We ran HISS on L21 AlNi2Zr and found that its N(E) within ~0.2 eV of E_F is 0.566 states/eV per atom and its ⟨v_F⟩ is 4.467 10⁵ m/s.
When ZnCsRbO2 [#107] is calculated with PBEsol (remark: doubtful), the hole effective mass m_h* harmonically averaged over directions is 1.818 m₀.
When Sn6STe5 [#164] (at p = 4 GPa) is calculated with PET-OMat-S (machine-learned potential) (remark: without LO-TO splitting), the ω_max(Γ) is 196 cm-1.
When In2TeSe [Cm] is calculated with evGW@r2SCAN, the calculated energy band gap is 1.4 eV.
When Ru6CrTi [#123] is calculated with PET-OMat-S (machine-learned potential), the Hill-averaged shear modulus G_H is 110.3 GPa, the Hill-averaged Young's modulus is 286.7 GPa, the elastic stiffness c11 is 400.1 GPa, the elastic stiffness c12 is 116.3 GPa, the elastic stiffness c13 is 196.7 GPa and the elastic stiffness c33 is 331.7 GPa.
We ran PBEsol on Ca2Cs4Te3S [#8] and found that its hole effective mass m_h* harmonically averaged over directions is 1.086 m₀, its highest phonon frequency at q = 0 for the cell used in the calculation is 278.3 cm-1 and its mixing energy relative to Cs2CaTe2 and Cs2CaS2 in the Ibam structure is 3.630 meV/atom.
When PdYLiSi [#216] is calculated with PBEsol+DMFT, the largest local d moment surviving at long times in the paramagnet is 0.025 Bohr magnetons and the maximum equal-time d-shell moment is 0.779 Bohr magnetons.
We ran evGW0@r2SCAN on spinel Al2CdO4 (shear strain of +1.5% between the [110] and [001] directions) and found that its calculated energy band gap is 5.1 eV.